First-principles data

Task: estimate the GGA-PBEsol result for a two-dimensional (2D) nanosheet of Sb2SeTe2 (+3% uniaxial strain along the shortest lattice vector, other dimensions fixed).
Answer: E_vac − E_VBM 5.0 eV

Task: estimate the MS2 result for a two-dimensional (2D) nanosheet of WMoTe4.
Answer: E_vac − E_VBM 4.9 eV

Task: estimate the GGA-PBE result for a two-dimensional (2D) nanosheet of platinum ditelluride.
Answer: E_vac − E_VBM 4.8 eV

Task: estimate the GGA-PBEsol result for a sheet of In5GaTe2Se4 (-1.5% biaxial strain in its plane) (remark: doubtful).
Answer: E_vac − E_VBM 5.3 eV

Q: What does r2SCAN meta-GGA give for a two-dimensional (2D) nanosheet of WSeTe (+1% uniaxial strain along the shortest lattice vector, other dimensions fixed)?
A: The E_vac − E_VBM is 5.0 eV.

Q: What does GGA-PBE give for a two-dimensional (2D) nanosheet of GeSnSSe3 (remark: doubtful)?
A: The E_vac − E_VBM is 5.8 eV.

Task: estimate the r2SCAN meta-GGA result for a two-dimensional (2D) nanosheet of bismuth trisulfide.
Answer: E_vac − E_VBM 6.7 eV

Task: estimate the r2SCAN meta-GGA result for a sheet of TiS2 (on the lattice of ZrS2).
Answer: E_vac − E_VBM 6.7 eV

Q: What does DFT-LDA give for a two-dimensional (2D) nanosheet of BiSb3Te6 (+3% in-plane biaxial strain)?
A: The E_vac − E_VBM is 5.5 eV.

Task: estimate the r2SCAN meta-GGA result for a two-dimensional (2D) nanosheet of Ge2S3Se (remark: doubtful).
Answer: E_vac − E_VBM 6.4 eV

Task: estimate the revTPSS result for a two-dimensional (2D) nanosheet of Si2AsP (+2% in-plane biaxial strain) (remark: doubtful).
Answer: E_vac − E_VBM 5.8 eV

Task: estimate the GGA-PBEsol result for a two-dimensional (2D) nanosheet of GeAsSe (+1% in-plane uniaxial strain perpendicular to the shortest lattice vector).
Answer: E_vac − E_VBM 5.7 eV